Crystal  Space group  System  Theory  Remark  Result
hexagonal Ti6RhTe2  P-62m  -  DFT-r2SCAN  -  phonon-limited basal-plane resistivity at 300 K 213.6 μΩ·cm; phonon resistivity ρ_ph parallel to c at T = 300 K 36.90 μΩ·cm; λ 0.565; electron MFP at 300 K 2.505 nm
monoclinic InGaSSe  Cm  -2.25% equibiaxial strain in (001)  HSE06+D3(BJ)  -  calculated bandgap 2.2 eV
Ac2NOCl  I-4m2  -  DFT-PBEsol  doubtful  average high-frequency dielectric constant 5.307; directionally averaged long-wavelength refractive index 2.304
monoclinic Ba2CaCdC4O12  Pm  -  DFT-PBEsol  -  static relative permittivity 12